DFT results

With r2SCAN+rVV10, we obtain for Cl-covered Al(110) at a coverage of 17.8 Cl atoms/nm², starting from the clean surface (cell area 0.90 nm²) (remark: a rebuilt layer, which a real surface needn't reach; from a provisional projection) a mean Cl-Al ICOHP for added Cl bonded to 1 Al of -7.30 eV and a mean ICOBI per Cl–Al bond, added Cl with 1 Al neighbors of 0.92.

Calculations on initially clean AlN(10-10) with 2.2 adsorbed HCl molecules per nm² (cell area 0.93 nm²) with r2SCAN+rVV10 (remark: from a provisional projection) yield a mean Cl-Al ICOHP for added Cl bonded to 1 Al of -7.10 eV and a mean ICOBI per Cl–Al bond, added Cl with 1 Al neighbors of 0.81.